compound & symmetry & theory & result \\
\hline
Y4Bi2PSe & P2/m & r²SCAN+rVV10 & mean Bader atomic volume of yttrium 16.4 Å^3; mean Bader atomic volume of bismuth 41.6 Å^3; mean Bader atomic volume of phosphorus 33.3 Å^3; mean Bader atomic volume of selenium 33.2 Å^3 \\
AgAlBrCl3 & P1 & r²SCAN+rVV10 & mean Bader atomic volume of silver 23.7 Å^3; mean Bader atomic volume of aluminum 4.7 Å^3; mean Bader atomic volume of bromine 38.1 Å^3; mean Bader atomic volume of chlorine 32.7 Å^3 \\
radium zirconium sulfide (Ra$_3$Zr$_2$S$_7$) & I4/mmm, No. 139 & r²SCAN+rVV10 & mean Bader atomic volume of radium 31.1 Å^3; mean Bader atomic volume of zirconium 12.0 Å^3; mean Bader atomic volume of sulfur 30.3 Å^3 \\
USm₂Rb₂S₆ & #12 & r²SCAN+rVV10 & mean Bader atomic volume of rubidium 28.7 Å^3; mean Bader atomic volume of samarium 17.9 Å^3; mean Bader atomic volume of uranium 19.7 Å^3; mean Bader atomic volume of sulfur 34.2 Å^3 \\
La-Mn-Ni compound LaMnNi$_4$ & Cmmm, No. 65 & r2SCAN & mean Bader atomic volume of lanthanum 19.8 Å^3; mean Bader atomic volume of manganese 13.1 Å^3; mean Bader atomic volume of nickel 13.9 Å^3 \\
Hf3AgC & Cmcm & r2SCAN & mean Bader atomic volume of hafnium 15.7 Å^3; mean Bader atomic volume of silver 26.0 Å^3; mean Bader atomic volume of carbon 14.5 Å^3 \\
Ca$_2$GaPSb & P2$_1$/m, No. 11 & r²SCAN+rVV10 & mean Bader atomic volume of calcium 15.1 Å^3; mean Bader atomic volume of gallium 23.5 Å^3; mean Bader atomic volume of antimony 45.5 Å^3; mean Bader atomic volume of phosphorus 33.9 Å^3 \\
Ba-Cu-Ga compound Ba$_3$Cu$_2$Ga$_3$ & C2/m, No. 12 & r2SCAN & mean Bader atomic volume of barium 30.3 Å^3; mean Bader atomic volume of copper 20.0 Å^3; mean Bader atomic volume of gallium 32.5 Å^3 \\
copper zinc zirconium sulfide (Cu$_2$ZnZrS$_4$) & I$\bar{4}$2m, No. 121 & r2SCAN & mean Bader atomic volume of copper 13.9 Å^3; mean Bader atomic volume of zinc 13.0 Å^3; mean Bader atomic volume of zirconium 15.2 Å^3; mean Bader atomic volume of sulfur 25.7 Å^3 \\
Sc-Pd-Cu-Zn compound Sc$_4$PdCu$_2$Zn & R$\bar{3}$m, No. 166 & r2SCAN & mean Bader atomic volume of scandium 11.6 Å^3; mean Bader atomic volume of palladium 27.1 Å^3; mean Bader atomic volume of copper 22.1 Å^3; mean Bader atomic volume of zinc 23.0 Å^3 \\
Y4CuTe & Pnma & r2SCAN & mean Bader atomic volume of yttrium 21.9 Å^3; mean Bader atomic volume of copper 33.1 Å^3; mean Bader atomic volume of tellurium 40.3 Å^3 \\
Ca-Pd-Bi compound Ca$_3$PdBi$_3$ & C2/m, No. 12 & r²SCAN+rVV10 & mean Bader atomic volume of calcium 15.5 Å^3; mean Bader atomic volume of palladium 26.1 Å^3; mean Bader atomic volume of bismuth 42.3 Å^3 \\